First-principles data

With optB88-vdW//rev-vdW-DF2, we obtain for the reaction Ir(Me-amd)(CO)2* → Ir(Me-amd)(CO)* + CO* on Si-terminated IrSi(011) (axes b < a < c) (Me-amd: N,N'-dimethylacetamidinate) (remark: this method puts whole depositions too far uphill) a reaction energy with each species adsorbed separately of -0.36 eV.

Calculations on the dissociation of cyclo[CH₂CHCHCHCHCHCHCH]* into cyclo[CCH₂CHCHCHCHCHCH]* and H* on the Si-terminated PtSi(011) surface (axes b < a < c) with rev-vdW-DF2 (remark: not checked against measurements) yield a reaction energy with each species adsorbed separately of -0.25 eV.

Calculations on NH₃* + Cl* -> NH₂* + HCl* on Mo (321) with RPBE//rev-vdW-DF2 (remark: not checked against measurements) yield a reaction energy with each species adsorbed separately of 1.55 eV.

With RPBE//rev-vdW-DF2, we obtain for the reaction MoOI4* → MoOI3* + I* on Si-terminated hexagonal MoSi2(10-11) (remark: this method puts whole depositions too far uphill; the surface itself rearranges) a reaction energy with each species adsorbed separately of -0.87 eV.

With HSE06-D3(BJ)//r²SCAN+rVV10, we obtain for the reaction N-H* + Mo(NMe2)4 → N-Mo(NMe2)3* + HNMe2 (Mo(NMe2)4 = tetrakis(dimethylamido)molybdenum) on NH₂/NH-terminated amorphous Si₃N₄ (4.3 NH₂/nm², 4.3 NH/nm²) (supercell area of 1.16 nm²) (remark: not checked against measurements; a structure isn't fully relaxed; its edge-sharing tetrahedra may be unusually reactive; one patch of a glass that a learned potential made; the gaseous product is hardly bound there; the slab has a lower form) an adsorbed-product state energy with respect to the isolated reactants of -0.43 eV.

Calculations on the reaction SiH3OC(CH3)(CHC(CH3)(O))* → SiH2OC(CH3)(CHC(CH3)(O))* + H* on Si-terminated CoSi2(111) with rev-vdW-DF2 (remark: not checked against measurements; a lower, chelated state may have been missed) yield a reaction energy with each species adsorbed separately of -1.15 eV.

With RPBE//rev-vdW-DF2, we obtain for the reaction CH2OH* → CH2* + OH* on Sc/Si-terminated ScSi(010) (axes c < a < b) (remark: not checked against measurements; the program warned about an electronic state) a reaction energy with each species adsorbed separately of -1.14 eV.

Calculations on the reaction AlH2(N(CH3)2)* → AlH(N(CH3)2)* + H* on Al-terminated γ-TiAl(110) with r²SCAN+rVV10//rev-vdW-DF2 (remark: this method puts whole depositions too far uphill; the slab's lower magnetic state isn't used) yield a reaction energy with each species adsorbed separately of -0.49 eV.

Calculations on the elementary step CH₃OH* → CH₃* + OH* on θ-CuAl₂(001) with Al termination with r²SCAN+rVV10//rev-vdW-DF2 (remark: not checked against measurements) yield a reaction energy with each species adsorbed separately of -1.88 eV.

With optB88-vdW//rev-vdW-DF2, we obtain for the reaction H2O* + O* → 2 OH* on Si-terminated Mo3Si(110) (remark: not checked against measurements) a reaction energy with each species adsorbed separately of -0.35 eV.

With PBE0-D3(BJ) on r²SCAN+rVV10 geometries, we obtain for the reaction Se-Se + HF → Se-F + H-Se of one molecule with one Se-Se bond in amorphous GeSe2 (at one 2.31 Å bond picked as typical, with the attacked Se bonded to 1 Se and 1 Ge, and the leaving Se to 1 Se and 1 Ge at an angle of 100° to the bond) (remark: the same calculation in r2SCAN+rVV10 missed its lab check on reaction energies; a learned potential made the glass; the attacked bond doesn't fully break) a reaction energy ΔE referenced to the isolated molecule and the bare glass, negative if favorable of 1.99 eV.

With RPBE//rev-vdW-DF2, we obtain for the reaction CF3C(O)CCOH* → CF3C(O)CCO* + H* on Ir(211) (remark: not checked against measurements) a reaction energy with each species adsorbed separately of -0.61 eV.

With r²SCAN+rVV10, we obtain for the reaction Ru(chd)(CO)3 → Ru(chd)(CO)3* (between the inhibitors; Ru(chd)(CO)3 = tricarbonyl(1,3-cyclohexadiene)ruthenium) at a full inhibitor layer of (dimethylamino)trimethylsilane (bound by SiMe3(NMe2) → SiC5H14N* + ½ H2; 1.9 per nm²) on bare Ru(0001) (1.57 nm² cell) (remark: not checked against measurements; the inhibitors move aside, over an unknown barrier) an adsorbed-product state energy with respect to the isolated reactants of -3.18 eV.

With ωB97M-V//r²SCAN+rVV10, we obtain for the reaction O-H* + (O)2Hf(NEtMe)2* → (O)3Hf(NEtMe)* + HNEtMe (later ligand exchange; following O-H* + Hf(NEtMe)4 → O-Hf(NEtMe)3* + HNEtMe and then O-H* + O-Hf(NEtMe)3* → (O)2Hf(NEtMe)2* + HNEtMe; the grafted Hf is bonded to two O of the surface) on OH-terminated amorphous SiO₂ (4.1 OH/nm²) (surface supercell of 1.45 nm²) (remark: not checked against measurements; may be largely strain; one patch of a glass that a learned potential made) a reaction energy with products at infinite separation of 0.24 eV, a reaction energy to the adsorbed products, before desorption of -0.91 eV and a product desorption energy of 1.15 eV.

Calculations on CCC(ads) → C2(ads) + C(ads) on Al-terminated RuAl(100) with RPBE//rev-vdW-DF2 (remark: not checked against measurements) yield a reaction energy with each species adsorbed separately of 0.09 eV.

With RPBE//rev-vdW-DF2, we obtain for *WO(OH) → *WO₂ + *H on t-WSi₂(112) (tetragonal phase, Si-terminated) (remark: this method puts whole depositions too far uphill; the surface itself rearranges) a reaction energy with each species adsorbed separately of -0.51 eV.